{"formula": "α-cristobalite SiO2(101) with 4.9 single silanols per nm²", "case": "Hf atom (in C8H19HfN2; bonded to 2 N and C, and to 2 O of the surface) of the adsorbed product of the step O-Hf(NEt2)3* → O-Hf(NEt2)(NEtCHMe)* + HNEt2 (earlier: Hf(NEt2)4 binds at O-H and loses NEt2 as HNEt2), coverage 0.61 per nm²", "xc": "r2SCAN ΔSCF on r2SCAN+rVV10 geometries", "remark": "its lab check passed, but had no case like this; its calibration, in a metal, may not carry over; the product may have lower forms; less sure for a transition metal in a compound", "Hf 4f7/2 XPS binding energy referred to the vacuum level of the surface before adsorption and calibrated to a single measured peak [eV]": 20.73}
{"formula": "hydroxylated (-111) face of monoclinic-phase HfO2 bearing 2.3 terminal and 2.3 bridging OH groups per square nanometer", "case": "surface Hf atom (bonded to 6 O, and to N of the adsorbate; 1.7 Å below the adsorbate-free surface's top heavy atom; one of 2 alike) beside the adsorbed product of the step O-Hf(NEtMe)3* → O-Hf(NEtMe)(NMeCHMe)* + HNEtMe (earlier: Hf(NEtMe)4 binds at O-H and loses NEtMe as HNEtMe), coverage 0.76 per nm²", "xc": "HSE06 ΔSCF on r2SCAN+rVV10 geometries", "remark": "its lab check passed, but had no case like this; its calibration, in a metal, may not carry over; the product may have lower forms; less sure, as electrons probably drifted into a level that the hole pulls down; less sure for a transition metal in a compound", "Hf 4f7/2 XPS binding energy referred to the vacuum level of the surface before adsorption and calibrated to a single measured peak [eV]": 21.19}
{"formula": "Cl–Si(100)(2×1) with one Si–Cl bond per dimer atom", "case": "Hf atom (in HfI3; bonded to 3 I, and to Cl of the surface) of reacted HfI4 (split into ClHfI3 (with Cl from the slab, with no bond to the surface) and I (on Si)), coverage 0.85 per nm²", "xc": "PBEsol ΔSCF on r2SCAN+rVV10 geometries", "remark": "its lab check passed, but had no case like this; its calibration, in a metal, may not carry over; other products may be lower; less sure for a transition metal in a compound", "Hf 4f7/2 XPS binding energy referred to the vacuum level of the surface before adsorption and calibrated to a single measured peak [eV]": 22.17}